Calculated properties

amorphous InGaZnO4, Ga atom (neighbours O at 1.75, 1.76 and 1.79 Å; nearest metal Ga at 3.04 Å; 2.08 Å from the defect) at an O vacancy (charge +2; the missing O was bonded to 2 Ga and 1 Zn; nearest metals Zn at 1.9 Å, Ga at 2.1 Å, Ga at 2.7 Å, In at 3.6 Å and Ga at 3.8 Å) by r2SCAN ΔSCF (remark: not checked against measurements; a learned potential made the glass; includes a lasting rearrangement of the glass; without the cell's charged background, about 0.2 eV higher per unit of positive charge) => core-electron binding energy shift ΔCEBE of Ga 2p from the Ga mean in the defect-free film 0.87 eV